First-principles data

compound, case, functional, remark, "log10 of the equilibrium fractional coverage by the intact molecule, ignoring reactions (250 °C)"
"methylated amorphous SiO2 (a model of SiOCH), with 2.8 Si-CH3 and 1.4 OH per nm², carrying the product of O-H* + Ru(C6H6)(chd) → O-Ru(C6H6)(chd·H)*", "H2 adsorbed, 1.45 nm² cell, gas at 10 Pa", transition-state theory on r²SCAN+rVV10, not checked against measurements; one patch of a glass that a learned potential made; the slab may have a lower form, -7.9